DFT results

one W atom adsorbed on the Ta(110) slab with an applied equibiaxial tensile strain of 1.5% by r2SCAN+rVV10 (remark: not checked against measurements) → hopping diffusion barrier in the easiest direction 0.856 eV
Pd/TiN(111) (Ti-terminated, clean), single adatom by RPBE (remark: the same calculation in r2SCAN+rVV10 missed its lab check on barriers; the program warned about an electronic state; the slab's magnetism may be an artefact) → hopping diffusion barrier in the easiest direction 0.115 eV
one Ag adatom on the clean monoclinic HfO2(-111) surface by HSE06//r2SCAN+rVV10 (remark: the same calculation in r2SCAN+rVV10 missed its lab check on barriers) → hopping diffusion barrier in the easiest direction 0.179 eV, hopping diffusion barrier in the second easiest direction 0.204 eV
a single Cl adatom on bare θ-TaN(0001), ending in Ta by RPBE (remark: the same calculation in r2SCAN+rVV10 missed its lab check on barriers) → hopping diffusion barrier in the easiest direction 0.342 eV
lone Cu adatom on an octahedrally coordinated (1T) PtS2 monolayer by HSE06//r2SCAN+rVV10 (remark: the same calculation in r2SCAN+rVV10 missed its lab check on barriers; the program warned about an electronic state; may depend on the cell and k-mesh) → hopping diffusion barrier in the easiest direction 0.213 eV
lone Co adatom on the Bi-alloyed Al(111) surface, with Bi in 25% of top-layer sites by r2SCAN+rVV10 (remark: not checked against measurements; the search for paths was incomplete; a lower route may have been missed; the adatom is metastable, as it's lower once it enters or rearranges the surface; the adatom is partly embedded, or the surface buckles under it; the added element's arrangement is assumed) → hopping diffusion barrier in the easiest direction 0.498 eV, barrier for exchange with a surface atom 0.157 eV
a single Co adatom on Cu(100) with Co in a quarter of its top layer by r2SCAN+rVV10 (remark: not checked against measurements; the program warned about an electronic state; the added element's arrangement is assumed) → hopping diffusion barrier in the easiest direction 0.703 eV
lone Zr adatom on the Ru(0001)-(1×1)-H surface with H at the fcc sites by r2SCAN+rVV10 (remark: this method missed its lab check on barriers; it may sink or react before it hops) → hopping diffusion barrier in the easiest direction 0.609 eV
one W atom adsorbed on the Rh(111) slab with an applied equibiaxial tensile strain of 3% by PBEsol (remark: not checked against measurements) → hopping diffusion barrier in the easiest direction 0.474 eV
a single Co adatom on Ti(0001) under 3% of biaxial compression by PBEsol (remark: not checked against measurements; probably depends on the cell's size; the program warned about an electronic state; functionals disagree on its spin; the clean slab's structure differs between functionals) → hopping diffusion barrier in the easiest direction 0.275 eV
Sn adatom/4H-SiC(0001):H (one H on each outermost Si) by r2SCAN+rVV10 (remark: this method missed its lab check on barriers) → hopping diffusion barrier in the easiest direction 0.155 eV
individual O atom on an uncovered TiC(100) substrate by rev-vdW-DF2 (remark: the same calculation in r2SCAN+rVV10 missed its lab check on barriers) → hopping diffusion barrier in the easiest direction 1.323 eV
single Mo adatom on graphene with its in-plane lattice constant expanded by 3% in both directions by PBEsol (remark: the same calculation in r2SCAN+rVV10 missed its lab check on barriers; assumes that the spin changes freely along the path; functionals disagree on its spin) → hopping diffusion barrier in the easiest direction 0.637 eV
a single Fe adatom on monolayer 1T-HfS2 by HSE06//r2SCAN+rVV10 (remark: the same calculation in r2SCAN+rVV10 missed its lab check on barriers; the program warned about an electronic state; may depend on the cell and k-mesh; assumes that the spin changes freely along the path) → hopping diffusion barrier in the easiest direction 0.779 eV
Ta adatom on Mo(211) by RPBE (remark: the same calculation in r2SCAN+rVV10 missed its lab check on barriers) → hopping diffusion barrier in the easiest direction 0.518 eV, hopping diffusion barrier in the second easiest direction 2.547 eV, barrier for exchange with a surface atom 1.174 eV
Mg adatom on Nb(110) by r2SCAN+rVV10 (remark: this method missed its lab check on barriers) → hopping diffusion barrier in the easiest direction 0.070 eV
O adatom on Zn(0001) by r2SCAN+rVV10 (remark: this method missed its lab check on barriers) → hopping diffusion barrier in the easiest direction 0.727 eV
Ge adatom on W(100) by RPBE (remark: the same calculation in r2SCAN+rVV10 missed its lab check on barriers) → hopping diffusion barrier in the easiest direction 1.489 eV, hopping diffusion barrier in the second easiest direction 1.612 eV, barrier for exchange with a surface atom 1.907 eV
lone W adatom on 3% biaxially compressed Pt(111) by RPBE (remark: not checked against measurements) → hopping diffusion barrier in the easiest direction 0.158 eV, barrier for exchange with a surface atom 0.663 eV
one N atom adsorbed on the bare (0001) surface of α-Al2O3 by HSE06//r2SCAN+rVV10 (remark: the same calculation in r2SCAN+rVV10 missed its lab check on barriers; assumes that the spin changes freely along the path) → hopping diffusion barrier in the easiest direction 0.847 eV
a single Al adatom on Hf(0001) by r2SCAN+rVV10 (remark: this method missed its lab check on barriers; the slab's magnetism may be an artefact) → hopping diffusion barrier in the easiest direction 0.238 eV
isolated Cl adatom on siloxane-terminated α-quartz SiO2(0001) by rev-vdW-DF2 (remark: the same calculation in r2SCAN+rVV10 missed its lab check on barriers) → hopping diffusion barrier in the easiest direction 0.092 eV, hopping diffusion barrier in the second easiest direction 0.096 eV
Ti adatom on Ag(100) by RPBE (remark: the same calculation in r2SCAN+rVV10 missed its lab check on barriers) → hopping diffusion barrier in the easiest direction 0.589 eV, barrier for exchange with a surface atom 0.312 eV
single Au adatom on Ge(100)-(2×1):H (1 H per Ge dimer atom) by HSE06//r2SCAN+rVV10 (remark: the same calculation in r2SCAN+rVV10 missed its lab check on barriers; the adatom is metastable, as it's lower once it enters or rearranges the surface; it may sink or react before it hops; it has partly or wholly broken a bond of the surface) → hopping diffusion barrier in the easiest direction 0.820 eV, hopping diffusion barrier in the second easiest direction 0.943 eV
Ta adatom on Mg(0001) by PBEsol (remark: the same calculation in r2SCAN+rVV10 missed its lab check on barriers) → hopping diffusion barrier in the easiest direction 0.057 eV, barrier for exchange with a surface atom 0.064 eV
individual sulfur atom on otherwise adsorbate-free W2N(001) with a tetragonal β-Mo2N-type lattice by RPBE (remark: the same calculation in r2SCAN+rVV10 missed its lab check on barriers; the surface is metastable, as it has a lower form) → hopping diffusion barrier in the easiest direction 1.140 eV, hopping diffusion barrier in the second easiest direction 1.438 eV
lone Ta adatom on an octahedrally coordinated (1T) ZrS2 monolayer by r2SCAN+rVV10 (remark: this method missed its lab check on barriers; may depend on the cell and k-mesh) → hopping diffusion barrier in the easiest direction 1.111 eV
a single Ti adatom on bare C54-TiSi2(001) by rev-vdW-DF2 (remark: the same calculation in r2SCAN+rVV10 missed its lab check on barriers; the adatom is only metastable, as it can enter the surface; the adatom is metastable, as it's lower once it enters or rearranges the surface; it may sink or react before it hops; probably depends on the cell's size; the thin slab distorts; the surface is metastable, as it has a lower form) → hopping diffusion barrier in the easiest direction 0.357 eV